Ir$_7$Al (space group Fm$\bar{3}$m)
functional: DFT-PBEsol
formation energy per atom: -0.22 eV per atom

Co$_4$NiAl$_3$ (space group P4mm)
functional: PET-OMat-S (machine-learned potential)
formation energy per atom: -0.27 eV per atom

Ag$_2$ZrCl$_6$ (space group R$\bar{3}$)
functional: HSE06+D3(BJ)
formation energy per atom: -1.38 eV per atom

MgSc$_2$GeO$_6$ (space group P$\bar{6}$m2)
functional: DFT-PBEsol
formation energy per atom: -2.78 eV per atom

TaRuCoPt (space group Pmmm)
functional: DFT-HSE06
remark: doubtful: it includes the strain energy of another functional's geometry
formation energy per atom: -0.39 eV per atom

ZnMoN$_2$ (space group P$\bar{6}$m2)
functional: SevenNet-0 (machine-learned potential)
formation energy per atom: -0.04 eV per atom

Cr$_4$NiGaC$_2$ (space group P$\bar{6}$m2)
functional: RPA@r²SCAN
formation energy per atom: -0.05 eV per atom

MoPtCo (space group P21/m)
functional: DFT-HSE06
remark: doubtful: it includes the strain energy of another functional's geometry
formation energy per atom: -0.13 eV per atom

VWO$_2$ (space group R$\bar{3}$m)
functional: DFT-PBEsol
formation energy per atom: -1.57 eV per atom

InB$_4$P$_2$As$_3$ (space group Imm2)
functional: PET-MAD-S 1.6 (machine-learned potential)
formation energy per atom: -0.07 eV per atom

PdPt$_3$Ge$_8$ (space group Pm$\bar{3}$m)
functional: DFT-PBEsol
formation energy per atom: -0.32 eV per atom

SrCd$_2$YTe$_4$ (space group Imma), Imma-type order, 62% pairs of dissimilar atoms
functional: r²SCAN+D3(BJ)-ATM+SOC
remark: doubtful: it includes the strain energy of another functional's geometry
formation energy per atom: -1.07 eV per atom

BaPtZn$_3$ (space group Pm$\bar{3}$m)
functional: MACE-MPA-0 (machine-learned potential)
formation energy per atom: -0.45 eV per atom

Pb$_4$CdSe$_5$ (space group Immm)
functional: DFT-r2SCAN
formation energy per atom: -0.66 eV per atom

CuCoS$_2$ (space group P6$_3$/mmc)
functional: MACE-MPA-0 (machine-learned potential)
formation energy per atom: -0.29 eV per atom

Ta$_2$MoSi$_2$C$_5$ (space group P3m1)
functional: DFT-HSE06
remark: doubtful: it includes the strain energy of another functional's geometry
formation energy per atom: 0.13 eV per atom

FeCo$_5$Zn$_2$ (space group I4/mmm)
functional: DFT (LDA)
formation energy per atom: 0.00 eV per atom

CrMnPt$_4$Al$_2$ (space group P4mm)
functional: DFT-PBEsol
formation energy per atom: -0.63 eV per atom

Ba$_2$IrInO$_6$ (space group C2/m)
functional: DFT-PBEsol
formation energy per atom: -1.93 eV per atom

ordered In$_{0.5}$Al$_{0.5}$Te (space group Cm)
functional: DFT-PBEsol
formation energy per atom: -0.31 eV per atom

ordered ZrReS$_{0.5}$Te$_{3.5}$ (space group P3m1)
functional: DFT-HSE06
remark: doubtful: it includes the strain energy of another functional's geometry
formation energy per atom: -0.47 eV per atom

RbNaCdTe2 (space group Cm)
functional: DFT-PBEsol
formation energy per atom: -0.75 eV per atom

AgCu$_6$Ge (space group P$\bar{6}$m2)
functional: MS1
formation energy per atom: 0.01 eV per atom

CaAgGa$_3$ (space group I$\bar{4}$m2)
functional: OFR2
formation energy per atom: -0.39 eV per atom